First-principles data

Cl2 Cs1 Cu1 [Cmcm]; DFT-r2SCAN; density: 4.109 g/cm³; mean distance to the nearest neighbour: 2.571 Å; lattice constant a: 4.132 Å; lattice constant b: 18.07 Å; lattice constant c: 5.789 Å; mean distance from the Cu site to its 5 nearest neighbours: 2.587 Å
C2 N3 Nb3 Zr2 [R3m], at 6 gigapascals; DFT-r2SCAN; volume: 11 Å³/atom